formula  space group  system  functional  remark  result
LiAgS  I4/mmm  -  revPBE+D3(BJ)  doubtful: it includes the strain energy of another functional's geometry  ΔEf -0.64 eV atom⁻¹
LaY  P6₃/mmc, No. 194  (101̄0) slab, 9.6 Å film  DFT-PBE  -  density of states within about 0.2 eV of the Fermi energy 1.996 states/eV per atom
Ge3C  R3m  neutral Ge-on-C antisite, 28-atom cell  DFT-PBEsol  -  density of states within about 0.4 eV of the Fermi energy 0.159 states/eV per atom
GeN₂OSi  Cc, No. 9  (010) slab, 8.5 Å film  DFT-PBE  -  electron affinity 4.31 eV
Be₄NiSi  F4̄3m, No. 216  -  RPBE  doubtful  density of states within about 0.4 eV of the Fermi energy 0.250 states/eV per atom
Ti2CN  R-3m  neutral Ti vacancy (next to 6 C), 32-atom cell, from the pure elements  PET-OMat-S (machine-learned potential)  -  ΔEf 7.29 eV
Ge₂N₄Si  Pm, No. 6  Sb substituting for Ge (site 2 of 4), 1 in 8  DFT-PBEsol  doubtful  a 7.995 Å; ΔV/V (per-atom volumes) 0.826 %
BiGe₂SbSeTe₄  Cm, No. 8  -  DFT-PBEsol  -  cell volume per atom 29.9 Å³/atom
As₃Cd₄Rb  R3̄m, No. 166  Se substituting for As (8-fold site), 1 in 12  MACE-MPA-0 (machine-learned potential)  -  substitutional energy -0.63 eV
WMo2  Fmmm  (001) surface, 6.6 Å film  DFT-PBEsol  -  density of states within about 0.2 eV of the Fermi energy 0.939 states/eV per atom
LiSb  P4/mmm  neutral H interstitial, 32-atom cell, Li-rich  PET-OMat-S (machine-learned potential)  -  ΔEf 0.74 eV
BInP₂  P4̄m2, No. 115  Ge substituting for B, 1 in 8  PBE+D3(BJ)  -  calculated E_gap (HOMO-LUMO) 0.000 eV